formula  symmetry  system  functional  remark  result
CH₃ adsorbed on (112)-oriented, Si-terminated tetragonal MoSi₂ after predeposition of 16.9 Si atoms per nm²  -  1.24 nm² cell  RPBE//rev-vdW-DF2  the same calculation in rev-vdW-DF2 missed its lab check on clean surfaces; the surface itself rearranges; the layer rearranges into a lower form than its reference; the layer has a lower arrangement that the search missed  ΔE_ads (negative for stable adsorption) -2.63 eV
SiO₂(101) (α-cristobalite, 4.9 single silanols/nm²)  -  reaction O-GeCl3* + H2O → O-GeCl2(OH)* + HCl (co-reactant's ligand exchange; following O-H* + GeCl4 → O-GeCl3* + HCl; the grafted Ge is bonded to one O of the surface), 1.63 nm² cell  r2SCAN+rVV10  charges from the smooth valence density  effective Bader charge at the TS geometry of the Ge atom taking part in the reaction 2.22 e; effective Bader charge at the TS geometry of the Cl atom taking part in the reaction -0.66 e
intermediate in the gas-phase ligand-exchange reaction WO(CH₃)₃F + Al(CH₃)₃ → WO(CH₃)₄ + Al(CH₃)₂F  -  singlet, with both the old and the new bonds  ωB97X-V  -  r(Al–F) for the bond made in the reaction 1.79 angstrom; Mayer bond order of the Al–F bond formed in the reaction 0.62
Ni(111) with an adatom  -  added Ni atom (originally bonded to 3 Ni) carrying 3 PF3, 1.30 nm² cell  r2SCAN+rVV10  a state may be metastable  Bader partial charge on the nickel atom -0.04 e; Σq_Bader over the ligands -0.28 e; outward atomic displacement of Ni 0.26 angstrom; shortest bond distance from the Ni atom to the surface 2.47 angstrom; remaining surface coordination of the Ni atom, ligands excluded 3
H at the Σ5 (210)[001] symmetric tilt grain boundary of Al (fcc)  -  interstitial, 1.12 solute atoms per nm²  LAK + Landauer transport  the same calculation in r2SCAN missed its lab check on pure metals' clean boundaries; may not be converged  excess specific resistance relative to the clean boundary 0.017 fΩ m²; Sharvin-corrected specific resistance 0.466 fΩ m²; average reflection probability R 39.2 %; G/A (Landauer) 0.8411 ×10¹⁵ S/m²
H-covered GaN(101̄0) at a coverage of 8.1 H atoms/nm², starting from the clean surface  -  reaction 1/2 H2(g) → H(surface), 0.99 nm² cell  RPBE//r2SCAN+rVV10  not checked against measurements  integral reaction energy at this coverage, averaged from zero coverage -0.80 eV; coverage-averaged reaction energy, 6.1 nm⁻² → this coverage -0.82 eV
BN  F4̄3m  C_N-Va_B pair, charge 0, spin 1, about C3v symmetry, nucleus: B with 4 N at 1.56 Å, 2.89 Å from the atom with the most spin, mean of 3 alike  DD-PBE0 on HSE06 geometries  -  isotropic hyperfine parameter a for ¹¹B -1.06 MHz; dipolar hyperfine coupling T of ¹¹B (A∥ = a_iso + 2T) 0.39 MHz; ¹¹B quadrupolar coupling constant C_Q 0.01 MHz; spin density integrated over the atom's Voronoi cell -0.002 electrons
monoclinic ZrO2  P21/c  F on O's site next to Y on Zr's site, charge -1, spin 1/2, on the O site with 3 Zr at a mean 2.09 Å, about C1 symmetry, nucleus: Y with 6 O at 2.16 to 2.34 Å and 1 F at 2.24 Å, part of the defect, 4.24 Å from the atom with the most spin  DD-PBE0 on HSE06 geometries  hardly checked against measurements for such a metal; the isotropic part lacks core polarization  A_iso(⁸⁹Y) 0.05 MHz; anisotropic ⁸⁹Y hyperfine parameter b (A∥ = a + 2b) 0.02 MHz